Simulation summary

| Formula | Case | Functional | Remark | Ni-Al bond length (min) [angstrom] | Largest bonded Ni–Al distance [angstrom] | Ni-Ni bond length (min) [angstrom] | Longest Ni–Ni bond length [angstrom] | Ni(surface)-Cl(adsorbate) bond distance [angstrom] |
|---|---|---|---|---|---|---|---|---|
| bare NiAl(110) | surface Ni atom (bonded to 6 Al and 4 Ni, and to Cl of the adsorbate; 0.2 Å below the adsorbate-free surface's top heavy atom; one of 2 alike) beside reacted MoOCl4 (split into Cl3MoO (on Al and Ni) and Cl (on Al and Ni)), coverage 1.08 per nm² | r2SCAN+rVV10 | other products may be lower | 2.34 | 2.64 | 2.68 | 3.03 | 2.43 |